With harmonic transition-state theory on RPBE//rev-vdW-DF2, we obtain for the surface step NH* + O* → OH* + N* over Al/Ni-terminated NiAl(110) a log10 of the forward rate constant in site⁻¹ s⁻¹ at 200 °C and unit coverages of -2.8, a log10 of the forward rate constant in site⁻¹ s⁻¹ at 300 °C and unit coverages of 0.0, a log10 of the forward rate constant in site⁻¹ s⁻¹ at 400 °C and unit coverages of 1.9 and a log10 of the backward rate constant in site⁻¹ s⁻¹ at 300 °C and unit coverages of 6.2.
With rev-vdW-DF2, we obtain for Mo(110) with one Mo atom 4.4 Å below the surface replaced by Sb a signed vertical distance of Sb above the clean slab's top atoms of -4.37 angstrom, a distance of Sb from the ideal lattice position of 0.00 angstrom, a d_min(Sb–Mo) of 2.78 angstrom, a Bader effective charge of Sb of -0.33 e and a maximum host-atom displacement Δr_max of 0.09 angstrom.
Calculations on MoCl5 adsorbed on a full inhibitor layer of isopropanol (bound by iPrOH → C3H7O* + ½ H2; 4.0 per nm²), less one molecule per cell, on clean (110) facet of W (lateral cell area: 1.48 nm²) with rev-vdW-DF2//r2SCAN+rVV10 (remark: not checked against measurements; its electronic state is in doubt) yield a ΔE_ads for the molecularly adsorbed state (negative = stable) of -4.62 eV.
With HSE06 on r2SCAN geometries, we obtain for an In atom (bonded to 5 O; to 6 O without the defect; 3.64 Å from the defect) at interstitial H (charge +1; as a hydroxyl; nearest metals Zn at 2.3 Å, In at 2.5 Å, In at 2.6 Å, Ga at 2.8 Å and Zn at 3.0 Å) in InGaZnO4 (amorphous) (remark: such values missed their lab check, which had only other elements; a learned potential made the glass) a quadrupole coupling constant C_Q of ¹¹⁵In of 300 MHz.
Calculations on Sb_Te in TeZn with r2SCAN+rVV10 yield an antimony Bader net charge at a total defect charge of -1 of -0.49 e.
With CCSD(T)//ωB97X-D3(BJ), we obtain for the gas-phase dissociative electron attachment e⁻ + Hf(NH2)4 → Hf(NH2)3⁻ + NH2 (remark: not checked against measurements) a thermochemical onset at 0 K of 4.12 eV.
Calculations on the reaction SiHCl3(g) → SiHCl2* + Cl* (dissociative adsorption) at the two atoms of one dimer (bare Ge and bare Ge) on otherwise H-covered Si0.5Ge0.5(001)-2×1, strained to the lattice of Si (−2.0%) (2.36 nm² cell) with r2SCAN+rVV10 (remark: one random arrangement of the alloy) yield a ZPE correction to the activation barrier, relative to the adsorbed state of -0.01 eV, a ZPE contribution to the saddle-point energy relative to the separated reactants of 0.00 eV, a change in the pre-reaction adsorption energy on including ZPE of 0.01 eV and a zero-point vibrational energy (ZPVE) correction to the reaction energy of the product relative to the separated reactants of 0.01 eV.
With transition-state theory on optB88-vdW//r2SCAN+rVV10, we obtain for bis(ethylcyclopentadienyl)ruthenium adsorbed on a full inhibitor layer of butanal (bound by butanal → C4H7O* + ½ H2; 5.6 per nm²), less one molecule per cell, on bare TiN(100) (1.78 nm² cell, gas at 10 Pa) (remark: not checked against measurements; with estimated vibrations) a log10 θeq of the intact molecule at 250 °C, neglecting reactions of -7.1.